Calculated properties

Ga$_{2}$CdGeN$_{4}$ (space group I-42m) was studied in r²SCAN, where its ε$_{elec}$ from r2SCAN equals 5.99. Zr$_{5}$HfN$_{3}$ (space group Cmmm) was studied in r²SCAN, where its ρ equals 7.80 g/cm3, its decomposition energy ΔE$_{d}$ (compound minus competing phases) equals 2 meV/atom, its energy of cohesion equals 6.84 eV per atom and its Fermi-level density of states equals 0.42 per eV per atom. CuSbTe (space group C2/m) was studied in rev-vdW-DF2, where its γ (most stable face and termination) equals 0.18 J m⁻² and its electron work function for the energetically most favorable surface orientation and termination equals 4.13 eV. 6H-perovskite Ir$_{2}$SmBa$_{3}$O$_{9}$ was studied in r²SCAN, where its formation energy from the elements equals -2.3 eV per atom. Within r²SCAN, Sn$_{4}$Ni$_{15}$V (space group P4/mmm) is found to have a ρ of 9.57 g/cm3, a decomposition energy ΔE$_{d}$ (compound minus competing phases) of 4 meV/atom, an energy of cohesion of 4.52 eV per atom and a Fermi-level density of states of 0.24 per eV per atom. Ti5In2 (space group P21/m) was studied in r²SCAN, where its formation energy from the elements equals -0.2 eV per atom. Within r²SCAN, Pt$_{6}$PdLi (space group Fm-3m) is found to have a ρ of 18.10 g/cm3, a decomposition energy ΔE$_{d}$ (compound minus competing phases) of -1 meV/atom, an energy of cohesion of 5.23 eV per atom and a Fermi-level density of states of 1.05 per eV per atom. Within RPA, on RPBE's structures, a TiZrAs(001) slab (space group I4/mmm) is found to have an adsorption energy of CO in the random phase approximation of -1.11 eV. Within r²SCAN, TbCuGe (space group P63mc) (remark: 4f levels left out) is found to have a theoretical energy band gap of 0.0 eV. Within r2SCANh, Zn$_{7}$CdMg$_{24}$S$_{32}$ (space group P-43m) is found to have a theoretical energy band gap of 4.2 eV. Ni$_{10}$BaP$_{6}$ (space group Pnma) was studied in r²SCAN, where its cell volume per atom equals 13 Å³ per atom. pyrochlore LHO was studied in r²SCAN, where its formation energy from the elements equals -3.8 eV per atom. a TeSe(10-10) slab (space group P3$_{1}$21) was studied in r2SCAN+rVV10, where its ionization potential equals 5.1 eV. Within r2SCAN+U, a Fe$_{4}$NiCdO$_{8}$(11-20) slab (space group R3m) (remark: with the H2O split) is found to have an adsorption energy for H$_{2}$O bound to a cationic metal or metalloid centre of -1.77 eV and a ΔΔE_ads(H$_{2}$O − NH$_{3}$) at a metal/metalloid ion site of -0.23 eV. Within GGA-PBEsol, NaCl-type lanthanum monoselenide is found to have a bulk modulus of 78 GPa. When it is measured, the bulk modulus is 74 GPa. Within r²SCAN, a RuY$_{2}$(310) slab (space group I4/mcm) is found to have a surface energy σ of 1.1 J m⁻².